Calculated properties

According to a fit to the RPA's screening (on r²SCAN's bands), chalcopyrite CuAlS₂ in I4̄2d, tetragonal has an inverse range of the screening of 1.29 Å⁻¹.

According to a fit to the RPA's screening (on r²SCAN's bands), KHg₂Cl₅ in P2₁/m, monoclinic has an inverse range of the screening of 1.26 Å⁻¹.

At the a fit to the RPA's screening (on r²SCAN's bands) level, BaTi2O5 in Pnma shows an inverse range of the screening of 1.38 Å⁻¹.

According to a fit to the RPA's screening (on r²SCAN's bands), ScAl(BO₃)₂ in R3̄, rhombohedral has an inverse range of the screening of 1.51 Å⁻¹.